rhombohedral VMo6 in R-3m, neutral Mo vacancy (next to 5 Mo and 3 V), 28 atoms/cell / DFT-r2SCAN / density of states within about 0.4 eV of the Fermi level 0.640 states/eV per atom
rhombohedral AgIn12Bi6 (0001) surface in R-3, d_slab = 9.2 Å / DFT-PBEsol / work function 3.9 eV
tetragonal Sc10Ge4N3 in I4/mmm / HSEsol / density of states within about 0.4 eV of the Fermi level 0.493 states/eV per atom
tetragonal LaAu4Ag2 in I4/mmm / DFT-r2SCAN / energy of formation -0.5 eV per atom
Sc2Pt3CuSi4 in P-4m2, neutral Si interstitial, 40-atom cell / OFR2 / density of states within about 0.4 eV of the Fermi level 0.357 states/eV per atom
RhPS in P213 / DFT-r2SCAN (remark: doubtful: two programs disagree under PBEsol) / extinction coefficient at 589 nm 0.688
tetragonal BeHg3S4 in I-42m, Bi on the Hg site (site 1 of 2), 1 out of 24 / DFT-PBEsol (remark: doubtful) / substitution energy 0.8 eV
trigonal Ti3Ta4SiC4 in P3m1, neutral Ti vacancy (site 2 of 3), 48 atoms/cell / DFT-PBEsol / density of states within about 0.4 eV of the Fermi level 0.478 states/eV per atom
rhombohedral indium monoselenide, Au on the In site (site 2 of 2), 12.5% Au substitution / DFT-HSE06 (remark: doubtful) / calculated widest gap near the Fermi level 0.485 eV [experimental value: undoped InSe (γ, R3m): band gap 1.26 eV (single crystal, 300 K, direct)]
c-titanium disulfide, Lu on the Ti site, 1 out of 16 / vdW-DF2 (remark: doubtful: it includes the strain energy of another functional's geometry) / substitution energy -0.5 eV
cubic Mg6NiO8 in Fm-3m / AK13 / calculated band gap 2.2 eV
triclinic Ga3AlP4 in P-1 / DFT-r2SCAN / lattice constant a 3.850 Å / lattice constant b 6.660 Å / lattice constant c 13.01 Å